DFT-r2SCAN run on amorphous In-Ga mixed oxide with a molar In-to-Ga ratio of 3:1, O atom (bonded to 4 In at 2.14 to 2.19 Å), defect-free, quenched sample 3 (remark: such values missed their lab check; a learned potential made the glass) finished: oxygen-17 quadrupolar coupling C_Q = -1.32 MHz, quadrupolar asymmetry = 0.31
DFT (LDA) run on a 5-layer stack of BN in Ab Bc Ca Ab Ba stacking, sites lettered from the bottom, anions in capitals (remark: not checked against measurements; the LDA lacks long-range dispersion) finished: interlayer binding energy per interface = 10.19 meV/Å²
r2SCAN+rVV10 run on Pca2₁ Hf0.5Zr0.5O2 with 6.25% Ti on the cation sites, clamped to the polar phase's (111) plane at 0% biaxial strain, in its own lowest orientation, one quasi-random Hf15Zr15Ti2O64 cell finished: effective coordination number of Ti = 5.9, mean bond length of titanium atoms = 2.015 Å, effective coordination number of Hf = 6.8, mean bond length of hafnium atoms = 2.130 Å, effective coordination number of Zr = 6.7, mean bond length of zirconium atoms = 2.142 Å
HSE06+rVV10 on r2SCAN+rVV10 geometries run on single Sn atom on freestanding pristine monolayer SnS2 in the 1T phase (remark: the same calculation in r2SCAN+rVV10 missed its lab check; may not be converged) finished: maximum binding energy over all sites, relative to the free atom (positive = bound) = 2.28 eV
r2SCAN-D4/SMD//B3LYP-D4 run on the aqueous cleavage of the Ge-O bond of GeH(GeH3)2-OH (a cluster model of germanium) by F⁻, 3 further explicit waters, etchant at 1 mol/L, associative path (remark: this method missed its lab check; rough, as its top isn't a saddle) finished: effective activation Gibbs energy at 25 °C (maximum rise above the lowest preceding minimum, reactants included) = 82.6 kJ mol⁻¹, log10 of the Eyring rate constant per bond (s⁻¹) at 25 °C and 1 M etchant = -1.7
r2SCAN+rVV10 run on unsupported (100) nanosheet comprising 2 cationic layers of orthorhombic Pca21-Hf0.5Zr0.5O2, polar axis c, Hf and Zr in alternate planes, with 2 × (O replaced by 2 F) on each face per 26 Å² cell (remark: not checked against measurements) finished: cation interlayer distance d_1,2, counted from the positive polar face = 2.669 Å
r2SCAN-D4//ωB97X-D3(BJ) run on gaseous FeCpMe(CO), name: carbonyl(cyclopentadienyl)(methyl)iron (remark: not checked against measurements) finished: vertical IE = 7.41 eV, vertical EA = 0.96 eV, adiabatic electron affinity (AEA) = 1.27 eV, anion VDE = 1.31 eV
ωB97X-D3(BJ) run on gaseous VCl3(NCO), name: trichloro(isocyanato)vanadium finished: centre-to-ligand V–Cl distance = 2.127 Å, interatomic distance d(V-N) = 1.813 Å, smallest Cl–V–Cl bond angle = 109 degrees, largest angle subtended at V by two Cl atoms = 110 degrees, minimum Cl-V-N angle = 107 degrees, largest angle subtended at V by Cl and N = 114 degrees